| crystal | system | functional | remark | result |
|---|---|---|---|---|
| amorphous MoO3 slab with a surface OH density of 4.1 per nm², modeling the native oxide on molybdenum | reaction O-[C4H12NSi]* + HfCl4 → O-HfCl3* + [C4H12NSi]Cl at a full inhibitor layer of bis(dimethylamino)dimethylsilane (bound by SiMe2(NMe2)2 + H* → SiC4H12N* + C2H7N; 2.0 per nm²), A = 1.46 nm² per cell | r²SCAN+rVV10 | not checked against measurements; an unconfirmed saddle; one patch of a glass that a learned potential made | transition-state level, with the zero of energy at the separated reactants 0.02 eV; activation barrier from the adsorbed state 1.17 eV |
| amorphous SiO2 with 4.1 OH per nm² | reaction O-[C3H9Si]* + TiBr4 → O-TiBr3* + [C3H9Si]Br at a full inhibitor layer of (dimethylamino)trimethylsilane (bound by SiMe3(NMe2) + H* → SiC3H9* + C2H7N; 2.8 per nm²), less one molecule per cell,, 1.45 nm² cell | r²SCAN+rVV10 | not checked against measurements; one patch of a glass that a learned potential made; the slab has a lower form | transition-state level, with the zero of energy at the separated reactants 1.45 eV; activation barrier from the adsorbed state 1.95 eV; reaction energy with the products still adsorbed, referenced to the separated reactants 0.04 eV; reaction energy between isolated reactants and isolated products 0.12 eV |
| bare TiN(100) surface | reaction LaCp3 → La(C5H5)2* + C5H5* (LaCp3 = tris(cyclopentadienyl)lanthanum) at a full inhibitor layer of butanethiol (bound by BuSH → C4H9S* + ½ H2; 5.6 per nm²), less one molecule per cell,, A = 1.78 nm² per cell | rev-vdW-DF2//r²SCAN+rVV10 | not checked against measurements; from a constrained structure, not a true saddle; the reference layer relaxed to a lower form | transition-state level, with the zero of energy at the separated reactants 5.22 eV; activation barrier from the adsorbed state 5.96 eV; transition-state destabilization by the inhibitor (positive if raised), inhibited minus uninhibited surface at their respective best sites 5.75 eV |
| bare (110) face of molybdenum | reaction CoCp2 → Co(C5H5)* + C5H5* (CoCp2 = bis(cyclopentadienyl)cobalt), A = 1.12 nm² per cell | RPBE//r²SCAN+rVV10 | r2SCAN+rVV10 missed its lab check on barriers; from a constrained structure, not a true saddle | transition-state level, with the zero of energy at the separated reactants -0.88 eV |
| bare (111) face of copper | reaction Cu(hfac)2 → Cu(hfac)* + hfac* (Cu(hfac)2 = bis(hexafluoroacetylacetonato)copper) at a full inhibitor layer of butanethiol (bound by BuSH → C4H9S* + ½ H2; 6.1 per nm²), A = 1.48 nm² per cell | optB88-vdW//r²SCAN+rVV10 | not checked against measurements; a surface atom is drawn up, over an unknown barrier; from a constrained structure, not a true saddle | transition-state level, with the zero of energy at the separated reactants 0.56 eV; activation barrier from the adsorbed state 2.06 eV; transition-state destabilization by the inhibitor (positive if raised), inhibited minus uninhibited surface at their respective best sites 2.32 eV |
| amorphous HfO2 with 6.7 OH per nm² | reaction [C5H7O2]* + HfCpCl3 → Cl* + [C5H7O2]Hf(C5H5)Cl2* (HfCpCl3 = trichloro(cyclopentadienyl)hafnium) at a full inhibitor layer of acetylacetone (enol) (bound by Hacac + OH* → C5H7O2* + H2O; 3.3 per nm²), 1.19 nm² cell | HSE06-D3(BJ)//r²SCAN+rVV10 | not checked against measurements; from a constrained structure, not a true saddle; one patch of a glass that a learned potential made; the true top may be higher | transition-state level, with the zero of energy at the separated reactants 0.78 eV |
| amorphous Si3N4 with surface densities of 4.3 NH2 and 4.3 NH per nm² | reaction N-H* + Hf(NMe2)4 → N-Hf(NMe2)3* + HNMe2 (Hf(NMe2)4 = tetrakis(dimethylamido)hafnium) at a full inhibitor layer of 1,2-ethanedithiol (bound by ethanedithiol + NH2* → C2H5S2* + NH3; 3.4 per nm²), less one molecule per cell,, A = 1.16 nm² per cell | r²SCAN+rVV10 | not checked against measurements; its edge-sharing tetrahedra may be unusually reactive; one patch of a glass that a learned potential made; the reference layer relaxed to a lower form; the slab has a lower form | transition-state level, with the zero of energy at the separated reactants 1.07 eV; activation barrier from the adsorbed state 2.04 eV; transition-state destabilization by the inhibitor (positive if raised), inhibited minus uninhibited surface at their respective best sites 1.98 eV; reaction energy with the products still adsorbed, referenced to the separated reactants -0.25 eV; reaction energy between isolated reactants and isolated products 0.14 eV |
| bare (0001) face of ruthenium | reaction Rh(acac)3 → C15H20O6Rh* + H* (by C-H scission; Rh(acac)3 = tris(acetylacetonato)rhodium) at a full inhibitor layer of (dimethylamino)trimethylsilane (bound by SiMe3(NMe2) → SiC5H14N* + ½ H2; 1.9 per nm²), less one molecule per cell,, A = 1.57 nm² per cell | rev-vdW-DF2//r²SCAN+rVV10 | not checked against measurements; a higher saddle may lie on the way; an unconfirmed saddle | transition-state level, with the zero of energy at the separated reactants -1.18 eV; activation barrier from the adsorbed state 0.23 eV; transition-state destabilization by the inhibitor (positive if raised), inhibited minus uninhibited surface at their respective best sites 1.46 eV |
| bare (110) face of tungsten | reaction [C4H9S]* + Al(iBu)3 → iBu* + [C4H9S]Al(iBu)2 (Al(iBu)3 = triisobutylaluminium) at a full inhibitor layer of butanethiol (bound by BuSH → C4H9S* + ½ H2; 6.1 per nm²), less one molecule per cell,, A = 1.48 nm² per cell | r²SCAN+rVV10 | not checked against measurements; from a constrained structure, not a true saddle; the reference layer relaxed to a lower form | transition-state level, with the zero of energy at the separated reactants 3.62 eV; activation barrier from the adsorbed state 4.34 eV |
| bare (0001) face of cobalt | reaction [C2H3O2]* + CoCp2 → C5H5* + [C2H3O2]Co(C5H5)* (CoCp2 = bis(cyclopentadienyl)cobalt) at a full inhibitor layer of acetic acid (bound by AcOH → C2H3O2* + ½ H2; 6.8 per nm²), A = 1.47 nm² per cell | r²SCAN+rVV10 | not checked against measurements; a structure isn't fully relaxed; from a constrained structure, not a true saddle | transition-state level, with the zero of energy at the separated reactants 3.31 eV; activation barrier from the adsorbed state 3.66 eV |
| disordered RuO2 layer on Ru(0001), with 3.8 OH per nm² (a model of ruthenium's native oxide), carrying the product of O-H* + Ru(tmm)(CO)3 → O-Ru(CO)3(tmm·H)* | reaction Ru(CO)3(tmm·H)* + H2 → RuH(CO)3* + tmm·H2, A = 1.57 nm² per cell | RPBE//r²SCAN+rVV10 | not checked against measurements; a higher saddle may lie on the way; its electronic state is in doubt; one patch of a glass that a learned potential made | transition-state level, with the zero of energy at the separated reactants 1.33 eV |
| amorphous WO3 surface bearing 4.1 OH groups per square nanometer, a model of the native oxide on W metal | reaction MoCl5 → MoCl4* + Cl* at a full inhibitor layer of 3-hexyne (bound by hexyne + H* → C6H11*; 2.7 per nm²), less one molecule per cell,, A = 1.46 nm² per cell | rev-vdW-DF2//r²SCAN+rVV10 | not checked against measurements; one patch of a glass that a learned potential made | transition-state level, with the zero of energy at the separated reactants 0.10 eV; activation barrier from the adsorbed state 0.80 eV; transition-state destabilization by the inhibitor (positive if raised), inhibited minus uninhibited surface at their respective best sites 0.65 eV; reaction energy with the products still adsorbed, referenced to the separated reactants -0.85 eV |
| (0001) surface of wurtzite CoO bearing 5.7 bridging OH groups per square nanometre, representing cobalt native oxide | reaction C3H9OSi* + H2 → C3H10OSi + H* at a full inhibitor layer of (dimethylamino)trimethylsilane (bound by SiMe3(NMe2) + H* → SiC3H9* + C2H7N; 2.8 per nm²), A = 1.40 nm² per cell | optB88-vdW//r²SCAN+rVV10 | r2SCAN+rVV10 missed its lab check on layers' densities and losses; this method nearly closes the oxide's gap | transition-state level, with the zero of energy at the separated reactants 0.63 eV; largest E_a from a path minimum 0.48 eV; reaction energy with the products still adsorbed, referenced to the separated reactants 0.48 eV; reaction energy between isolated reactants and isolated products 1.59 eV; by-product desorption energy 1.10 eV |
| bare (111) face of platinum | reaction [C5H4N]* + Ru(tmm)(CO)3 → [C5H4N]Ru(tmm)(CO)2* + CO (Ru(tmm)(CO)3 = tricarbonyl(trimethylenemethane)ruthenium) at a full inhibitor layer of pyridine (bound by pyridine → C5H4N* + ½ H2; 4.2 per nm²), less one molecule per cell,, A = 1.67 nm² per cell | rev-vdW-DF2//r²SCAN+rVV10 | not checked against measurements; from a constrained structure, not a true saddle | transition-state level, with the zero of energy at the separated reactants 3.38 eV; activation barrier from the adsorbed state 3.84 eV |
| adsorbate-free amorphous Al2O3 | reaction RuCp2 → Ru(C5H5)* + C5H5* (RuCp2 = bis(cyclopentadienyl)ruthenium), A = 1.11 nm² per cell | HSE06-D3(BJ)//r²SCAN+rVV10 | r2SCAN+rVV10 missed its lab check on barriers; a lower path may exist; one patch of a glass that a learned potential made | transition-state level, with the zero of energy at the separated reactants 1.38 eV |
| hydroxylated wz-ZnO(0001) slab with a bridging OH surface density of 5.6 nm⁻² | reaction [C6H6N]* + MoCl5 → Cl* + [C6H6N]MoCl4 at a full inhibitor layer of aniline (bound by aniline + OH* → C6H6N* + H2O; 4.9 per nm²), less one molecule per cell,, A = 1.44 nm² per cell | HSE06-D3(BJ)//r²SCAN+rVV10 | not checked against measurements; from a constrained structure, not a true saddle; the polar slab has an unscreened field; the reference layer relaxed to a lower form | transition-state level, with the zero of energy at the separated reactants 0.03 eV |
| hexagonal-phase La2O3(0001) hydroxylated to 10.0 OH groups/nm² | reaction [C4H9S]* + Hf(NMe2)4 → NMe2* + [C4H9S]Hf(NMe2)3 (Hf(NMe2)4 = tetrakis(dimethylamido)hafnium) at a full inhibitor layer of butanethiol (bound by BuSH + OH* → C4H9S* + H2O; 5.8 per nm²), less one molecule per cell,, A = 1.20 nm² per cell | optB88-vdW//r²SCAN+rVV10 | not checked against measurements; from a constrained structure, not a true saddle; other bonds change too; the slab has a lower form; the surface has many forms, and lower ones may exist | transition-state level, with the zero of energy at the separated reactants 3.41 eV; activation barrier from the adsorbed state 4.42 eV |